Simulation summary

| compound | space group | case | theory | remark | result |
|---|---|---|---|---|---|
| AlN(10-10) with 1 ML OH atop surface Al and 1 ML H atop surface N (one per site) | - | band of the O-H stretch of weakly hydrogen-bonded OH bonded to Al (one mode per cell) at the reacting site after the step O-H* + Hf(NMe2)4 → O-Hf(NMe2)3* + HNMe2, in-plane cell area of 0.9 nm² | DFT (PBEsol) | not checked against measurements; the product may have lower forms; rough, from few k-points | in-plane IR intensity per cell (x + y) 180 km/mol |
| Mg,Ta-codoped polar orthorhombic HfO2 (Pca2₁) with 3.12% Mg and 6.25% Ta on the cation sites | - | zero pressure, one Hf29Ta2MgO64 SQS | r2SCAN+rVV10 | - | mean Born charge of tantalum 6.18 e; mean Born charge of hafnium 5.21 e; mean Born charge of magnesium 2.39 e; mean Born charge of oxygen -2.59 e |
| hexagonal Os | P63/mmc, hexagonal | unsupported (0001) film with a thickness of 1.08 nm, made, 5 atomic planes, ordered array of 7.7 F adatoms per nm² on the upper surface, at 300 K, current flow in the [11-20] direction | PBEsol on rescaled r2SCAN geometries | not checked against measurements | G_ball/W 15.2 G₀/nm; Sharvin conductance per unit area 1.09 ×10¹⁵ S/m²; per-area ballistic conductance ratio (G/A)/(G/A)_bulk 0.921; bulk-normalized conductivity (CRTA, same τ as bulk) 0.671; ballistic conductance normalized to the clean-film value in the same crystallographic direction 0.686 |
| aqueous-phase Si–F scission of Si(OH)3-F by the OH⁻ ion | - | no further explicit waters, etchant at 1 mol/L, associative path | ωB97M-V/SMD//B3LYP-D4 | this method missed its lab check; with so few waters the barrier may be far off | gas-phase ΔEel part of the activation Gibbs energy at 25 °C 20.4 kJ mol⁻¹; implicit solvation contribution to the free energy barrier at 25 °C 31.3 kJ mol⁻¹; zero-point energy contribution to the Gibbs free energy of activation at 25 °C -1.4 kJ mol⁻¹; ΔH‡_thermal (25 °C, excl. ZPE) -3.8 kJ mol⁻¹; -TΔS term in the Gibbs free energy barrier at 25 °C 9.9 kJ mol⁻¹ |
| amorphous In-Ga-Zn oxide (In:Ga:Zn = 1:1:2) | - | O atom (bonded to 2 In and 1 Zn; to 2 In and 2 Zn without the defect; 1.67 Å from the defect) at interstitial H (charge -1; as a hydroxyl; nearest metals Zn at 2.5 Å, Zn at 2.6 Å, Zn at 2.6 Å, Zn at 2.6 Å and In at 2.7 Å) | r2SCAN meta-GGA | not checked against measurements; a learned potential made the glass; it may ionize in a larger cell; metals trap two of the electrons, and in HSE06 such forms are almost never as stable as charge +1; includes a lasting rearrangement of the glass; without the cell's charged background, about 0.2 eV higher per unit of positive charge; with the core hole its sign may differ | initial-state chemical shift of the O 1s binding energy from its mean in the defect-free film -0.26 eV; O 1s binding energy shift without final-state effects, relative to the same atom in the absence of the defect -0.08 eV |
| Ir(111)-(2×2)-O (θ = 1/4, fcc sites) | - | C atom (bonded to O and Co; one of 4 alike) of intact adsorbed dicobalt hexacarbonyl tert-butylacetylene, 0.98 nm⁻² coverage | r2SCAN on r2SCAN+rVV10 geometries | at best metastable, as a reacted form is lower; a charge-transfer final state, so the main line may lie higher | QTAIM charge of C in the presence of the core hole, including the hole's charge 0.35 e; change in adsorbate Bader electron population from the ground state to the core-hole state (overestimates electron transfer) 0.88 |
| stibnite Sb2S3 | Pnma, orthorhombic | substitutional K impurity at the Sb site, at the 4c position, 6 × S at ⟨d⟩ = 2.84 Å | HSE06 hybrid DFT | - | transition level (0/2-) above Ev 0.57 eV; transition level (0/2-) below Ec 1.27 eV |
| cubic diamond (C) | - | Cd substitutional, +1 charge state, S = 3/2, nearly tetrahedral (Td) symmetry | PBEsol on HSE06 geometries | such values missed their lab check; not corrected for spin contamination; values under 150 MHz may be the supercell's | electron spin dipole-dipole part of the fine-structure parameter D 0.00 MHz; spin-spin ZFS parameter abs(ESS) 0.00 MHz |